DFT results

Within SevenNet-l3i5 (machine-learned potential), orthorhombic AuCo9In2 (space group Cmmm, #65) (under 6 GPa pressure) is found to have a cell volume per atom of 12.7 Å³ per atom.